First-principles data

According to harmonic transition-state theory on rev-vdW-DF2, the splitting of SiCl₂CH₃* into CH₃* and SiCl₂* on the CoSi₂(111) surface with silicon as the outermost layer (remark: this method missed its lab check on barriers) has a log10(k1/s⁻¹), forward step, T = 200 °C of 3.2, a log10(k1/s⁻¹), forward step, T = 300 °C of 4.8, a log10(k1/s⁻¹), forward step, T = 400 °C of 5.9 and a log10(k_rev/s⁻¹) at 300 °C, per site at unit coverages of 5.9.
At the a collision-limit estimate on PBE0-D3(BJ) level, the gas-phase reaction WCl5(SMe2) → WCl5 + Me2S (remark: not checked against measurements; spin-orbit coupling is treated only roughly) shows a common logarithm of an upper bound on the high-pressure-limit rate constant in s⁻¹ at 200 °C of 7.7, a common logarithm of an upper bound on the high-pressure-limit rate constant in s⁻¹ at 300 °C of 9.5 and a common logarithm of an upper bound on the high-pressure-limit rate constant in s⁻¹ at 400 °C of 10.8.